Simulation summary

KYMnS3 in Cmcm
functional: r²SCAN+rVV10
per-atom electron population of the occupied K(3p) states: 6.0
normalized first moment of the occupied K 3p projected density of states about the VBM: -13.34 eV
per-atom electron population of the occupied Y(4d) states: 1.8
per-atom electron population of the occupied Mn(3d) states: 5.4
normalized first moment of the occupied Mn 3d projected density of states about the VBM: -2.44 eV
per-atom electron population of the occupied S(3p) states: 4.9

SmCoSi in P4/nmm, no. 129
functional: r2SCAN
per-atom electron population of the occupied Sm(5d) states: 2.3
centre of gravity of the occupied Sm 5d states with respect to the Fermi energy: -2.19 eV
per-atom electron population of the occupied Co(3d) states: 7.9
centre of gravity of the occupied Co 3d states with respect to the Fermi energy: -2.11 eV
per-atom electron population of the occupied Si(3p) states: 3.0
centre of gravity of the occupied Si 3p states with respect to the Fermi energy: -3.10 eV

Ti<sub>5</sub>MoZn<sub>4</sub> in P4/mmm, no. 123
functional: r2SCAN
per-atom electron population of the occupied Ti(3d) states: 3.1
centre of gravity of the occupied Ti 3d states with respect to the Fermi energy: -1.49 eV
per-atom electron population of the occupied Mo(4d) states: 5.6
centre of gravity of the occupied Mo 4d states with respect to the Fermi energy: -1.79 eV
per-atom electron population of the occupied Zn(3d) states: 9.9
centre of gravity of the occupied Zn 3d states with respect to the Fermi energy: -7.30 eV

FePdP<sub>6</sub> in C2/m, no. 12
functional: r2SCAN
per-atom electron population of the occupied Fe(3d) states: 7.1
centre of gravity of the occupied Fe 3d states with respect to the Fermi energy: -2.28 eV
per-atom electron population of the occupied Pd(4d) states: 8.9
centre of gravity of the occupied Pd 4d states with respect to the Fermi energy: -5.24 eV
per-atom electron population of the occupied P(3p) states: 3.4
centre of gravity of the occupied P 3p states with respect to the Fermi energy: -4.75 eV